DFT results

We ran HSE06 on In2Pb2O5 in Immm and found that its computed energy band gap is 1.77 eV.
We ran PET-OMat-S (machine-learned potential) on Al3RuNi in I4mm and found that its atomic volume is 13.3 A^3/atom.
When Pt2TiS5Se in P3m1 (-1% biaxial strain in the (0001) plane) is calculated with r²SCAN+D3(BJ), the strain-induced change in total energy is 2.562 meV per atom and the average in-plane normal stress (+ tensile, − compressive) is -1.976 GPa.
When Sn4CSi3 in Amm2 (+0.5% biaxial strain in the (001) plane) is calculated with LDA, the electronic DOS in a window of about ±0.2 eV centered on the Fermi energy is 0.106 states/eV per atom.
We ran BEEF-vdW on ordered Mg0.5Cd0.5SnTe2 in P2/m and found that its computed energy band gap is 0.00 eV.
We ran r2SCAN on half-Heusler SnPtMn and found that its ΔH_f is -0.56 eV/atom.
When CuGe2As3 in Cc is calculated with r2SCAN, the ΔH_f is -0.07 eV/atom.
When TiCoP in F-43m is calculated with LDA, the ΔH_f is -1.17 eV/atom.
We ran vdW-DF3-opt2 on ordered GaP0.5As0.5 in P4/mmm and found that its atomic volume is 18.1 A^3/atom.
We ran PET-OMat-S (machine-learned potential) on MoMnSc2O6 in R3 and found that its elastic stiffness constant C44 is 52.30 GPa, its ν_H is 0.345, its longitudinal sound velocity v_l (polycrystalline) is 7.073 km/s, its v_t (polycrystal) is 3.438 km/s and its Θ_D (elastic) is 501.2 K.
When Al10NiCo3Ti2 in Amm2 (+1.6% uniaxial strain along [010]) is calculated with PBEsol, the electronic DOS in a window of about ±0.4 eV centered on the Fermi energy is 0.475 states/eV per atom, the strain-induced change in total energy is 2.544 meV per atom and the σ (uniaxial, tension positive) is 3.541 GPa.
We ran r2SCAN on RhCoCr4 in F-43m and found that its length of lattice vector a is 6.546 Å, its volumetric mass density is 8.756 g/cm^3 and its mean nearest-neighbor separation is 2.418 Å.